Rb$_{2}$Se$_{3}$O$_{7}$ [#2] was studied in r²SCAN, where its conduction-band effective mass 15° off the ac-plane normal equals 7.4 m0, its electron m* at 14° relative to [111] equals 9.5 m0 and its electron m* at 13° relative to [10−1] equals 23 m0.

K$_{3}$La$_{2}$CeO$_{6}$ [#12] was studied in r2SCAN+U, where its effective electron mass along c* equals 0.70 m0, its electron effective mass along a equals 0.97 m0 and its electron effective mass along b equals 0.97 m0.